Calculated properties

sapphire (Al2O3), H_i, charge 0, spin 1/2, about S6 symmetry, nucleus: Al with 6 O at 1.85 to 1.97 Å, 3.66 Å from the atom with the most spin, mean of 6 alike / DD-PBE0 on HSE06 geometries (remark: this charge is never the stable one; the isotropic part lacks core polarization) / ²⁷Al isotropic hyperfine coupling constant: 4.37 MHz / ²⁷Al anisotropic hyperfine constant b (A∥ = a + 2b): 0.65 MHz
C54 TiSi2, W_Ti / RPBE (remark: not checked against measurements) / lowest principal value of the force dipole tensor (positive when it dilates the crystal): -3.4 eV / middle principal value of the elastic dipole tensor Pij (positive = expands the crystal): -2.6 eV / largest eigenvalue of the defect force-dipole tensor (positive when the defect expands the lattice): -2.3 eV